Computed values

[DFT (PBEsol)] Sr6Sb3O2 (space group I4/mmm), (101) surface, 14.6 Å film: density of states within about 0.2 eV of the Fermi level = 0.596 states/eV per atom
[rMS-RPBEl] AgSc₆Te₂ (space group #189), (101̄0) face, thickness t = 20.2 Å: density of states within about 0.2 eV of the Fermi level = 1.165 states/eV per atom